{"compound": "RbAsCl4", "space_group": "C2", "method": "PBEsol", "lattice constant a [Å]": 10.07, "lattice constant b [Å]": 5.348, "c-axis length [Å]": 7.776, "ρ_calc [g/cm^3]": 2.622, "average nearest-neighbor distance [Å]": 2.487, "avg. NN distance (Cl) [Å]": 2.339}
{"compound": "PrAuGe", "space_group": "P6_3mc", "method": "PBEsol", "lattice constant a [Å]": 4.445, "c-axis length [Å]": 7.614, "ρ_calc [g/cm^3]": 10.47, "average nearest-neighbor distance [Å]": 2.752}
{"compound": "Ga4As3Bi", "space_group": "P-43m", "method": "r2SCAN", "lattice constant a [Å]": 5.840, "ρ_calc [g/cm^3]": 5.942, "average nearest-neighbor distance [Å]": 2.511}
{"compound": "HfO2", "space_group": "P42/nmc", "method": "r2SCAN", "lattice constant a [Å]": 3.561, "c-axis length [Å]": 5.173, "ρ_calc [g/cm^3]": 10.65, "average nearest-neighbor distance [Å]": 2.051, "shortest O–neighbor distance in the first coordination shell [Å]": 2.051, "longest O–X distance (X = first-shell neighbor) [Å]": 2.051, "measured": "HfO2 (phase not stated): density 10.2 g/cm³"}
{"compound": "Mg2Sc2Au2AgZn", "space_group": "P-4m2", "method": "r2SCAN", "lattice constant a [Å]": 4.679, "c-axis length [Å]": 6.652, "ρ_calc [g/cm^3]": 8.048, "average nearest-neighbor distance [Å]": 2.862}
{"compound": "Ba2SrCu3O6", "space_group": "C2/m", "system": "+2.4% biaxial strain in the (100) plane", "method": "r2SCAN", "lattice constant a [Å]": 9.153, "lattice constant b [Å]": 5.719, "c-axis length [Å]": 6.842, "ρ_calc [g/cm^3]": 6.026, "average nearest-neighbor distance [Å]": 2.171, "shortest O–neighbor distance in the first coordination shell [Å]": 1.998}
{"compound": "Al5C3N", "space_group": "P6_3mc", "method": "r2SCAN", "lattice constant a [Å]": 3.289, "c-axis length [Å]": 21.68, "ρ_calc [g/cm^3]": 3.023, "average nearest-neighbor distance [Å]": 1.922, "shortest C–neighbor distance in the first coordination shell [Å]": 1.887, "longest C–X distance (X = first-shell neighbor) [Å]": 2.177, "measured": "a = 3.29, c = 21.64 Å (E9_4 type), density 3.039 g/cm³ (X-ray density, X-ray diffraction)"}
{"compound": "Na2AuCoO4", "space_group": "Cm", "system": "-0.75% biaxial strain parallel to (100)", "method": "HSE06", "lattice constant a [Å]": 5.648, "lattice constant b [Å]": 3.647, "c-axis length [Å]": 10.99, "ρ_calc [g/cm^3]": 5.368, "average nearest-neighbor distance [Å]": 1.972, "shortest Na–neighbor distance in the first coordination shell [Å]": 2.300}
{"compound": "RbBa2TaO5", "space_group": "Immm", "system": "+1.6% biaxial strain parallel to (010)", "method": "r2SCAN", "lattice constant a [Å]": 4.125, "lattice constant b [Å]": 6.452, "c-axis length [Å]": 12.27, "ρ_calc [g/cm^3]": 6.316, "average nearest-neighbor distance [Å]": 2.290, "shortest Ba–neighbor distance in the first coordination shell [Å]": 2.684}
{"compound": "GaAl6P4As3", "space_group": "R3m", "system": "+1% biaxial strain parallel to (11-20)", "method": "PBEsol", "lattice constant a [Å]": 3.950, "c-axis length [Å]": 68.02, "ρ_calc [g/cm^3]": 3.171, "average nearest-neighbor distance [Å]": 2.399, "shortest Al–neighbor distance in the first coordination shell [Å]": 2.382, "longest Al–X distance (X = first-shell neighbor) [Å]": 2.472}
{"compound": "1T-WS2", "space_group": "P-3m1", "method": "r2SCAN+D3(BJ)", "lattice constant a [Å]": 3.225, "c-axis length [Å]": 5.973, "ρ_calc [g/cm^3]": 7.655, "average nearest-neighbor distance [Å]": 2.415, "mean W–neighbor distance (6 nearest neighbors) [Å]": 2.415, "measured": "WS2 (C7, P63/mmc): density 7.5 g/cm³"}
{"compound": "AlBN2", "space_group": "Pmc2_1", "system": "-1% biaxial strain parallel to (001)", "method": "r2SCAN", "lattice constant a [Å]": 2.797, "lattice constant b [Å]": 4.953, "c-axis length [Å]": 4.578, "ρ_calc [g/cm^3]": 3.447, "average nearest-neighbor distance [Å]": 1.651, "shortest B–neighbor distance in the first coordination shell [Å]": 1.554}
{"compound": "Pt3SSe2Te3", "space_group": "P3m1", "method": "r2SCAN+D3(BJ)", "lattice constant a [Å]": 3.869, "c-axis length [Å]": 15.54, "ρ_calc [g/cm^3]": 9.545, "average nearest-neighbor distance [Å]": 2.579, "shortest Te–neighbor distance in the first coordination shell [Å]": 2.623, "longest Te–X distance (X = first-shell neighbor) [Å]": 2.640}
{"compound": "AgAlSe2", "space_group": "P-4m2", "system": "-1.5% biaxial strain parallel to (001)", "method": "r2SCAN", "lattice constant a [Å]": 3.879, "c-axis length [Å]": 6.441, "ρ_calc [g/cm^3]": 5.016, "average nearest-neighbor distance [Å]": 2.463, "shortest Al–neighbor distance in the first coordination shell [Å]": 2.401, "longest Al–X distance (X = first-shell neighbor) [Å]": 2.401, "measured": "unstrained AgAlSe2 (chalcopyrite, I-42d): density 5.07 g/cm³ (X-ray)"}
{"compound": "beta-MoNi4", "system": "+3% biaxial strain parallel to (001)", "method": "r2SCAN", "lattice constant a [Å]": 5.841, "c-axis length [Å]": 3.386, "ρ_calc [g/cm^3]": 9.507, "average nearest-neighbor distance [Å]": 2.502, "shortest Mo–neighbor distance in the first coordination shell [Å]": 2.510, "longest Mo–X distance (X = first-shell neighbor) [Å]": 2.610, "measured": "unstrained MoNi4 (tetragonal, I4/m): a = 5.724, c = 3.564 Å (X-ray diffraction)"}
{"compound": "IrRhIn2", "space_group": "P4/mmm", "method": "r2SCAN", "lattice constant a [Å]": 4.591, "c-axis length [Å]": 3.151, "ρ_calc [g/cm^3]": 13.12, "average nearest-neighbor distance [Å]": 2.784}
{"compound": "BiSbTe5", "space_group": "Cm", "system": "-1% uniaxial strain along [010]", "method": "r2SCAN+D3(BJ)", "lattice constant a [Å]": 15.34, "lattice constant b [Å]": 4.157, "c-axis length [Å]": 9.217, "ρ_calc [g/cm^3]": 6.121, "average nearest-neighbor distance [Å]": 2.929, "shortest Sb–neighbor distance in the first coordination shell [Å]": 2.865}
{"compound": "Ti3Mo2Si2C7", "space_group": "R3m", "method": "r2SCAN", "lattice constant a [Å]": 3.218, "c-axis length [Å]": 57.26, "ρ_calc [g/cm^3]": 4.616, "average nearest-neighbor distance [Å]": 1.964, "shortest Ti–neighbor distance in the first coordination shell [Å]": 2.006, "longest Ti–X distance (X = first-shell neighbor) [Å]": 2.104}
{"compound": "W2TiSiC4", "space_group": "P3m1", "system": "+1% biaxial strain parallel to (0001)", "method": "r2SCAN", "lattice constant a [Å]": 3.235, "c-axis length [Å]": 10.91, "ρ_calc [g/cm^3]": 8.258, "average nearest-neighbor distance [Å]": 1.960, "shortest W–neighbor distance in the first coordination shell [Å]": 1.966, "longest W–X distance (X = first-shell neighbor) [Å]": 2.063}
{"compound": "CdI2-type SiS2", "space_group": "P-3m1", "system": "-1.5% biaxial strain in the (0001) plane", "method": "HSE06+D3", "lattice constant a [Å]": 3.208, "c-axis length [Å]": 5.995, "ρ_calc [g/cm^3]": 2.865, "average nearest-neighbor distance [Å]": 2.271, "shortest S–neighbor distance in the first coordination shell [Å]": 2.271, "longest S–X distance (X = first-shell neighbor) [Å]": 2.271, "measured": "unstrained SiS2 (Ibam): density 2020 kg/m³ (298 K)"}
{"compound": "Mg2Cd3Se5", "space_group": "I-4m2", "system": "+1% biaxial strain parallel to (001)", "method": "r2SCAN", "lattice constant a [Å]": 4.336, "c-axis length [Å]": 29.71, "ρ_calc [g/cm^3]": 4.642, "average nearest-neighbor distance [Å]": 2.613, "shortest Cd–neighbor distance in the first coordination shell [Å]": 2.656, "longest Cd–X distance (X = first-shell neighbor) [Å]": 2.660}
{"compound": "Al2NP", "space_group": "P3m1", "system": "-0.5% biaxial strain parallel to (0001)", "method": "r2SCAN", "lattice constant a [Å]": 3.464, "c-axis length [Å]": 11.44, "ρ_calc [g/cm^3]": 2.764, "average nearest-neighbor distance [Å]": 2.036, "shortest Al–neighbor distance in the first coordination shell [Å]": 1.868, "longest Al–X distance (X = first-shell neighbor) [Å]": 2.354}
{"compound": "AlAsO4", "space_group": "I-4", "system": "+2% biaxial strain parallel to (001)", "method": "HSE06", "lattice constant a [Å]": 5.264, "c-axis length [Å]": 7.519, "ρ_calc [g/cm^3]": 2.644, "average nearest-neighbor distance [Å]": 1.687, "longest O–X distance (X = first-shell neighbor) [Å]": 1.746, "ε_⊥ (normal to the (001) plane) [%]": -1.115, "measured": "unstrained AlAsO4 (trigonal, P3121): density 3.25 g/cm³ (298 K)"}
{"compound": "KAuS2", "space_group": "Pmmm", "method": "r2SCAN", "lattice constant a [Å]": 3.523, "lattice constant b [Å]": 4.454, "c-axis length [Å]": 6.679, "ρ_calc [g/cm^3]": 4.756, "average nearest-neighbor distance [Å]": 2.607}